DFT results

silicon disulfide, free-standing 2D crystal by r2SCAN+rVV10 => electron affinity 5.02 eV
Sb2Te5 (space group #12), free-standing 2D crystal, 1 layer by LDA => electron affinity 4.59 eV
RbGaSbH (11-20) surface (space group #156), 4.4 Å film by r2SCAN+D4 => electron affinity 2.51 eV
red lead (100) surface (space group #55), 13.6 Å film by HISS => electron affinity 4.29 eV
Bi2Sb2STe5 (space group #10), free-standing 2D crystal, 2 layers by r2SCAN+D3(BJ) => electron affinity 4.43 eV
Hg2ZnTe3 (space group P3m1), (11-20) surface, 9.0 Å film by HSE => electron affinity 3.89 eV
YLuS3 (110) surface (space group #63), 14.3 Å film by r2SCAN+rVV10 => electron affinity 4.50 eV
Li5NBr2 (010) surface (space group #71), 14.9 Å film by r²SCAN => electron affinity 1.53 eV